DFT results

When the etch step CH2F2(g) → CH2F (on 1 Si) + F (on 1 Si) (CH2F2 breaking its C-F bond) on buckled-dimer p(2×2) phase of the pristine Si(100) surface (1.18 nm² cell) is calculated with transition-state theory on r2SCAN+rVV10 (remark: not checked against measurements), the log10 reaction rate (s⁻¹ per free site, from gas, 1 Torr, 25 °C) is 3.3, the log10 reaction rate (s⁻¹ per free site, from gas, 1 Torr, 250 °C) is 2.8, the log10 reaction rate (s⁻¹ per free site, from gas, 1 Torr, 600 °C) is 2.8, the base-10 logarithm of the first-order rate constant in s⁻¹ for reaction of the adsorbed reactant at 25 °C is 9.7, the base-10 logarithm of the first-order rate constant in s⁻¹ for reaction of the adsorbed reactant at 250 °C is 10.8 and the base-10 logarithm of the first-order rate constant in s⁻¹ for reaction of the adsorbed reactant at 600 °C is 11.5. When the etch step (*Ge)3GeF + H2O(g) → (*Ge)2GeF(OH) + *GeH (H2O breaking the Ge-Ge back bond) on H-Ge(111) surface with each top Ge atom singly terminated (1.25 nm² cell) is calculated with transition-state theory on HSE06-D3(BJ)//r2SCAN+rVV10 with a ωB97M-V cluster correction (remark: r2SCAN+rVV10 missed its lab check on barriers), the log10 reaction rate (s⁻¹ per free site, from gas, 1 Torr, 25 °C) is -27.6, the log10 reaction rate (s⁻¹ per free site, from gas, 1 Torr, 250 °C) is -14.8, the log10 reaction rate (s⁻¹ per free site, from gas, 1 Torr, 600 °C) is -7.8, the base-10 logarithm of the first-order rate constant in s⁻¹ for reaction of the adsorbed reactant at 25 °C is -23.0, the base-10 logarithm of the first-order rate constant in s⁻¹ for reaction of the adsorbed reactant at 250 °C is -8.5 and the base-10 logarithm of the first-order rate constant in s⁻¹ for reaction of the adsorbed reactant at 600 °C is -0.8. When the etch step (*N)2(*NH)SiF + HF(g) → (*N)2SiF2···*NH2 (HF adding across the Si-N back bond (to *NH); biaxially strained by -4%) on β-Si3N4(0001) with 6.0 NH2 and 6.0 NH per nm² (1.38 nm² cell) is calculated with transition-state theory on HSE06-D3(BJ)//r2SCAN+rVV10 with a CCSD(T) cluster correction (remark: r2SCAN+rVV10 missed its lab check on barriers; a lower path may exist), the log10 reaction rate (s⁻¹ per free site, from gas, 1 Torr, 25 °C) is -18.1, the log10 reaction rate (s⁻¹ per free site, from gas, 1 Torr, 250 °C) is -9.4, the log10 reaction rate (s⁻¹ per free site, from gas, 1 Torr, 600 °C) is -4.7, the base-10 logarithm of the first-order rate constant in s⁻¹ for reaction of the adsorbed reactant at 25 °C is -15.0, the base-10 logarithm of the first-order rate constant in s⁻¹ for reaction of the adsorbed reactant at 250 °C is -3.5 and the base-10 logarithm of the first-order rate constant in s⁻¹ for reaction of the adsorbed reactant at 600 °C is 2.6. When the etch step (*Si)3CH + H2O(g) → (*Si)3C(OH) + H2(g) (H2O replacing H) on 4H-SiC(000-1) with a monolayer of H (one on each outermost C atom) (0.98 nm² cell) is calculated with transition-state theory on r2SCAN+rVV10 (remark: this method missed its lab check on barriers; a lower path may exist; on the hexagonally stacked one of this polytype's two terraces), the log10 reaction rate (s⁻¹ per free site, from gas, 1 Torr, 25 °C) is -67.2, the log10 reaction rate (s⁻¹ per free site, from gas, 1 Torr, 250 °C) is -37.1, the log10 reaction rate (s⁻¹ per free site, from gas, 1 Torr, 600 °C) is -20.9, the base-10 logarithm of the first-order rate constant in s⁻¹ for reaction of the adsorbed reactant at 25 °C is -61.4 and the base-10 logarithm of the first-order rate constant in s⁻¹ for reaction of the adsorbed reactant at 250 °C is -30.6. We ran transition-state theory on RPBE//r2SCAN+rVV10 on the etch step (*O)3Si(CH3) + HF(g) → (*O)3SiF + CH4(g) (HF replacing CH3) on α-cristobalite SiO2(101) with 4.9 Si-CH3 per nm² (1.63 nm² cell) (remark: r2SCAN+rVV10 missed its lab check on barriers) and found that its log10 of the rate per empty site in s⁻¹ for gas-phase reactant at 1 Torr crossing the barrier at 25 °C is -28.8, its log10 of the rate per empty site in s⁻¹ for gas-phase reactant at 1 Torr crossing the barrier at 250 °C is -15.4, its log10 of the rate per empty site in s⁻¹ for gas-phase reactant at 1 Torr crossing the barrier at 600 °C is -8.2 and its log10 of the first-order rate constant in s⁻¹ for reaction of the adsorbed reactant at 25 °C is -22.0. We ran transition-state theory on rev-vdW-DF2//r2SCAN+rVV10 on the reaction C2H4(g) → C2H4* (addition to dangling bonds; one C atom bonds to each site) at the two atoms of one dimer (bare Ge and bare Ge) on otherwise H-covered Si(001)-2×1 (2.36 nm² cell) (remark: r2SCAN+rVV10 missed its lab check on barriers) and found that its base-10 logarithm of the per-site rate (s⁻¹, per free site) of barrier crossing from the gas at 1 Torr and 400 °C is 3.4, its base-10 logarithm of the per-site rate (s⁻¹, per free site) of barrier crossing from the gas at 1 Torr and 600 °C is 3.1, its base-10 logarithm of the per-site rate (s⁻¹, per free site) of barrier crossing from the gas at 1 Torr and 800 °C is 2.9, its base-10 logarithm of the per-site rate (s⁻¹, per free site) of barrier crossing from the gas at 1 Torr and 1000 °C is 2.8, its log₁₀ of the first-order rate constant for reaction from the adsorbed state, in s⁻¹, at 400 °C is 9.9 and its log₁₀ of the first-order rate constant for reaction from the adsorbed state, in s⁻¹, at 600 °C is 10.4. When the reaction H2S(g) → SH* + H* (dissociative adsorption; SH goes to the In atom and H to the P atom) at two bonded surface atoms (bare In and bare P) on clean InP(110) slab (1.47 nm² cell) is calculated with transition-state theory on HSE06-D3(BJ)//r2SCAN+rVV10 (remark: r2SCAN+rVV10 missed its lab check on barriers), the log10 reaction rate (s⁻¹ per free site, from the gas, 1 Torr, 400 °C) is 2.8, the log10 reaction rate (s⁻¹ per free site, from the gas, 1 Torr, 550 °C) is 2.8, the log10 reaction rate (s⁻¹ per free site, from the gas, 1 Torr, 700 °C) is 2.9, the log10 of the first-order rate constant in s⁻¹ for barrier crossing from the adsorbed state at 400 °C is 6.6, the log10 of the first-order rate constant in s⁻¹ for barrier crossing from the adsorbed state at 550 °C is 7.8 and the log10 of the first-order rate constant in s⁻¹ for barrier crossing from the adsorbed state at 700 °C is 8.6. We ran transition-state theory on RPBE//r2SCAN+rVV10 on the etch step *NH + HCl(g) → Cl (on 1 Ga) + *NH-H (HCl splitting its H-Cl bond) on GaN(10-10), with one F on each top Ga and one H on each top N (0.99 nm² cell) (remark: not checked against measurements) and found that its log10 reaction rate (s⁻¹ per free site, from gas, 1 Torr, 25 °C) is -33.7, its log10 reaction rate (s⁻¹ per free site, from gas, 1 Torr, 250 °C) is -18.2 and its log10 reaction rate (s⁻¹ per free site, from gas, 1 Torr, 600 °C) is -9.9.